Computed values

* CsGeCl$_3$ in R3m: r2SCAN meta-GGA mean clamped-ion dielectric constant 4.388, directionally averaged long-wavelength refractive index 2.095
* ZrO$_2$ in P4$_2$/nmc: DFT (PBE) mean clamped-ion dielectric constant 5.486, directionally averaged long-wavelength refractive index 2.342, optical birefringence (extraordinary minus ordinary) -0.158; vs expt.: electronic permittivity = 4.9 (tetragonal, orientation average); ZrO2 (phase not stated): size of the birefringence = 0.07; ZrO2 (tetragonal, P42/nmc): refractive index = 2.05 (film, visible region, approximate)
* Al$_2$InF$_9$ in P-3m1: DFT (PBEsol) mean clamped-ion dielectric constant 1.984, directionally averaged long-wavelength refractive index 1.409, optical birefringence (extraordinary minus ordinary) 0.007
* GaAl$_3$B$_2$N$_6$ in Cm: DFT (PBE) mean clamped-ion dielectric constant 4.989, directionally averaged long-wavelength refractive index 2.233